Calculated properties

- Ag3Cu4(010) surface (#8), 6.9 Å thick film: r²SCAN average DOS within approximately ±0.2 eV of the Fermi level 0.300 states/eV per atom
- U2Co2Sn (#127): LDA average DOS within approximately ±0.2 eV of the Fermi level 1.989 states/eV per atom, spin polarisation in the vicinity of the Fermi level 43.94 %, highest spin moment of any atom 0.606 μB
- ZrTa2C3(001) surface (#139), 6.8 Å thick film: GGA-PBEsol (remark: doubtful) average DOS within approximately ±0.2 eV of the Fermi level 0.264 states/eV per atom
- MgPd3Au3 (P63/m), (10-11) surface, 7.6 Å film: vdW-DF3-opt2 average DOS within approximately ±0.2 eV of the Fermi level 0.361 states/eV per atom
- SrMgPdGe2(100) surface (#119), 4.3 Å thick film: r2SCAN+rVV10 (remark: doubtful) average DOS within approximately ±0.2 eV of the Fermi level 0.498 states/eV per atom
- Ni2Al5, thin (001)-oriented layer, thickness ≈ 10 Å: BEEF-vdW average DOS within approximately ±0.2 eV of the Fermi level 0.390 states/eV per atom
- In2SSeTe (#8), isolated sheet, thickness of 3 layers: rVV10 average DOS within approximately ±0.2 eV of the Fermi level 0.170 states/eV per atom
- Pd3CuGa2(101) surface (#123), 11.7 Å thick film: GGA-PBEsol average DOS within approximately ±0.2 eV of the Fermi level 0.365 states/eV per atom
- MoO2, thin (111)-oriented layer, ~8 Å thick, outermost O replaced by S: PBEsol+SOC average DOS within approximately ±0.2 eV of the Fermi level 0.667 states/eV per atom, highest spin moment of any atom 1.591 μB, maximum absolute site-resolved orbital moment m_orb 0.056 μB
- MgSc3Pd2 (#123): GGA-PBEsol average DOS within approximately ±0.2 eV of the Fermi level 0.840 states/eV per atom, arithmetic mean of the Voigt and Reuss shear moduli 37.51 GPa, Hill-averaged Young's modulus 97.36 GPa, C11 143.4 GPa, C12 76.22 GPa, C13 59.27 GPa
- Ca2ScPd3, thin (101)-oriented layer, ≈10-Å-thick layer with the outermost Ca substituted by La, indices in the ordered crystal's lattice basis: LDA average DOS within approximately ±0.2 eV of the Fermi level 0.719 states/eV per atom
- Rh2ZnGe (Fm-3m), (110) surface, 10.6 Å film: optB86b-vdW average DOS within approximately ±0.2 eV of the Fermi level 0.387 states/eV per atom
- CoPt2Cu2(11-20) surface (#160), 8.0 Å thick film: HSE average DOS within approximately ±0.2 eV of the Fermi level 0.287 states/eV per atom, spin polarisation in the vicinity of the Fermi level -14.58 %, highest spin moment of any atom 2.374 μB
- Nb2WMo, thin (110)-oriented layer, thickness ≈ 9 Å: HSE average DOS within approximately ±0.2 eV of the Fermi level 0.581 states/eV per atom
- CaRu2GeAs(100) surface (#107), 6.3 Å thick film: r2SCAN+rVV10 average DOS within approximately ±0.2 eV of the Fermi level 0.683 states/eV per atom
- Ni3AgSn2Sb(010) surface (#8), 8.2 Å thick film: r²SCAN average DOS within approximately ±0.2 eV of the Fermi level 0.652 states/eV per atom